DFT results

When the decomposition of surface-bound CH$_2$CCH to surface-bound CH$_2$CC and hydrogen adatom on Mo(111) is calculated with rev-vdW-DF2, the breaking C-H bond distance at the TS is 1.53 angstrom, the imaginary frequency of the transition state (magnitude, rigid slab) is 1001 cm⁻¹, the net Bader charge of the adsorbate at the transition state is -1.68 e and the zero-point energy correction to the forward activation energy is -0.12 eV.

When the reaction CH$_3$C(CH)CHC(C)CH$_2$* + O* → CH$_3$C(C)CHC(C)CH$_2$* + OH* on the Ru(10$\bar{1}$5) surface is calculated with rev-vdW-DF2 (remark: a much lower path may exist), the breaking C-H bond distance at the TS is 1.26 angstrom, the transition-state H–O distance for the bond being formed is 1.37 angstrom, the imaginary frequency of the transition state (magnitude, rigid slab) is 1051 cm⁻¹, the net Bader charge of the adsorbate at the transition state is -1.91 e and the zero-point energy correction to the forward activation energy is -0.16 eV.

We ran rev-vdW-DF2 on the decomposition of surface-bound CH$_3$CH(CH$_3$)OH to surface-bound CH$_3$C(CH$_3$)OH and hydrogen adatom on Rh(111) and found that its breaking C-H bond distance at the TS is 1.49 angstrom, its imaginary frequency of the transition state (magnitude, rigid slab) is 781 cm⁻¹, its net Bader charge of the adsorbate at the transition state is 0.08 e and its zero-point energy correction to the forward activation energy is -0.16 eV.

When the decomposition of surface-bound CH$_2$CNHCH to surface-bound CH$_2$CNHC and hydrogen adatom on Co(0001) is calculated with rev-vdW-DF2, the breaking C-H bond distance at the TS is 1.65 angstrom, the imaginary frequency of the transition state (magnitude, rigid slab) is 767 cm⁻¹, the net Bader charge of the adsorbate at the transition state is -0.86 e and the zero-point energy correction to the forward activation energy is -0.14 eV.